* Pt5Sn2 (space group P4/mmm, No. 123), gold incorporated on the platinum sublattice (12-fold site), 1-in-20 replacement: PBEsol D(E) averaged from about 0.4 eV below to about 0.4 eV above E_F 0.274 states/eV per atom
* TaNbCo3Cu (space group R3m), W substituting for Ta, 1 in 4: revTPSS D(E) averaged from about 0.4 eV below to about 0.4 eV above E_F 1.331 states/eV per atom
* Mg2Ga5 (space group I4/mmm, No. 139), neutral antisite magnesium on the gallium sublattice (9-fold site), 28 atoms per supercell: HSE06 D(E) averaged from about 0.4 eV below to about 0.4 eV above E_F 0.224 states/eV per atom
* LaRhNiSnSb (space group P4/nmm, No. 129), neutral antisite rhodium on the tin sublattice, 30 atoms per supercell: AM05 D(E) averaged from about 0.4 eV below to about 0.4 eV above E_F 0.730 states/eV per atom
* Cr2RhN (space group P-6m2, No. 187): r2SCAN+rVV10 D(E) averaged from about 0.4 eV below to about 0.4 eV above E_F 0.836 states/eV per atom
* Ba2Pd3Ga4Sn (space group C222, No. 21), neutral hydrogen in an interstitial position, 30 atoms per supercell: PBEsol D(E) averaged from about 0.4 eV below to about 0.4 eV above E_F 0.489 states/eV per atom
* MgLaAu4Zn2 (space group R-3m), neutral Mg vacancy, 32-atom cell: r2SCAN+SOC D(E) averaged from about 0.4 eV below to about 0.4 eV above E_F 0.408 states/eV per atom
* Ti5NbAl2C4 (space group P3m1, No. 156), neutral niobium vacancy, 48 atoms per supercell: rev-vdW-DF2 D(E) averaged from about 0.4 eV below to about 0.4 eV above E_F 0.376 states/eV per atom
* Zr4PdAg (space group P4/mmm, No. 123): HSE06 D(E) averaged from about 0.4 eV below to about 0.4 eV above E_F 0.475 states/eV per atom
* Ag2Fe2Rh8Al3Ga (space group I4/mmm): MS1 D(E) averaged from about 0.4 eV below to about 0.4 eV above E_F 0.496 states/eV per atom, spin polarization near E_F -7.68 %, highest spin magnetic moment among all atomic sites 3.340 μ_B
* Ta2NbW5 (space group P2/m, No. 10): PBEsol D(E) averaged from about 0.4 eV below to about 0.4 eV above E_F 0.546 states/eV per atom, G_Hill 111.0 GPa, isotropic Young's modulus in the Voigt–Reuss–Hill (VRH) scheme 293.6 GPa, Poisson's ratio from the Hill-averaged bulk and shear moduli 0.323
* BaAlP2O8 (space group P-3m1, No. 164): mBEEF D(E) averaged from about 0.4 eV below to about 0.4 eV above E_F 0.516 states/eV per atom
* delta-Pd2Al3 (space group P-3m1): rVV10 D(E) averaged from about 0.4 eV below to about 0.4 eV above E_F 0.239 states/eV per atom
* Zr5Ga2Sb (space group Fmmm, No. 69), tin incorporated on the antimony sublattice, 1-in-4 replacement: r2SCAN+SOC D(E) averaged from about 0.4 eV below to about 0.4 eV above E_F 1.071 states/eV per atom
* MoIr2Rh (space group Cmcm, No. 63): r²SCAN D(E) averaged from about 0.4 eV below to about 0.4 eV above E_F 0.668 states/eV per atom
* Hf2TaMoSi2 (space group Pmc21, No. 26): HSE06 D(E) averaged from about 0.4 eV below to about 0.4 eV above E_F 0.204 states/eV per atom